First-principles data

- orthorhombic ordered Ta0.25Nb0.75Mo (space group Pmmm, #47): DFT (r2SCAN) (remark: metallic, and in good metals electrons carry most of the heat) electronic thermal conductivity by Wiedemann Franz at 300 K 150 W/(m K), bulk over shear modulus 2.93, longitudinal sound speed 5.65 km/s, transverse sound speed 2.74 km/s, mean sound speed 3.07 km/s, Debye temperature 358 K, minimum lattice thermal conductivity 0.95 W/(m K)